DFT results

According to PBE0, Cd₂Pb₂Se₃Te (P3m1) (on the lattice of Cd2Hg2Se3Te) has a calculated smallest valence-to-conduction band gap at the same k-point of 2.698 eV and a median photon energy hν for optical transitions of 5.775 eV.